Calculated properties

a-InGaZnO₄ with interstitial H, simulation cell of 168 atoms, sample ID 1 by DD-PBE0 + transition-state theory with r²SCAN prefactors (remark: a learned potential made the glass; the activation energy is too high, to judge by measurements; the highest saddle's energy is only estimated) => log10(D [cm²/s]) (q = +1, T = 100 °C) -18.9, log10(D [cm²/s]) (q = +1, T = 200 °C) -14.9, log10(D [cm²/s]) (q = +1, T = 300 °C) -12.3, log10(D [cm²/s]) (q = +1, T = 400 °C) -10.5